Simulation summary

Formula  System  Functional  Mean d_Ti-Ti to the surface prior to the kick [Å]  Mean titanium-silicon bond length to the surface before the kick [Å]  Initial Bader charge of the Ti recoil atom [e]  avg. Bader charge (bonded Si neighbors, pre-kick) [e]  avg. Bader charge (bonded Ti neighbors, pre-kick) [e]
bare C54-TiSi2(001)  recoil ejection of Ti from the surface, outward normal kick, Ti site with 2 Ti-Ti and 8 Ti-Si bonds to the surface, 0.07 Å down from the uppermost atom, 1.57 nm² surface cell at 0 K  DFT-r2SCAN  3.17  2.70  1.18  -0.59  1.19